Computed values

Formula, Symmetry, System, Theory, Remark, Result, experimental value
HfSiO4, P-6m2, biaxially strained by -1.5% in the (0001) plane, DFT (PBEsol), -, "lowest optical-branch frequency at the BZ center (negative for an imaginary mode) -63.01 1/cm; orientationally averaged electronic relative permittivity ε_r,∞ 2.247; long-wavelength refractive index n_∞ averaged over polarisation directions 1.499; double refraction (n_e − n_o) 0.014", unstrained HfSiO4 (phase not stated): electronic permittivity = 3.8
W3MoS6Se2, Imm2, -, GFN1-xTB (tight binding), -, calculated minimum vertical band gap 1.152 eV, -
Fe, Fm-3m, -, DFT (PBE), -, DOS within ~0.2 eV of E_F 1.555 states/eV per atom; ⟨v_F⟩ 3.863 10⁵ m/s, -
Cd2Al3GaS8, C2, biaxially strained by +4.5% in the (010) plane, revTPSS, doubtful, hole effective mass (harmonic mean over directions) 0.882 m0, -
ordered Ta1.5Nb0.5O5, Pm, -, DFT (PBE), doubtful, CBM effective mass 0.46 m0, -
rock salt PbTe, -, biaxially strained by -1% in the (001) plane, DFT (PBEsol), -, lowest optical-branch frequency at the BZ center (negative for an imaginary mode) 43.48 1/cm, -
Bi2S3, R-3m, -, PBE+D3(BJ), -, mass per unit volume 6.708 g/cc; mean distance to the closest neighbouring atom 2.778 angstrom; unit-cell parameter a 4.013 angstrom; cell length c 27.39 angstrom; mean bond length between the Bi site and its 6 nearest neighbours 2.848 angstrom, Bi2S3 (Pnma): density = 6.73 g/cm³
spinel HgCr2S4, -, -2% uniaxial deformation along [110], DFT (PBEsol), "doubtful: the k-mesh, or the interpolation on it, may be too coarse", magnetization M 0.9 μB per atom, "unstrained HgCr2S4 (spinel, Fd-3m): saturation moment per atom = 0.757 μB (4 K)"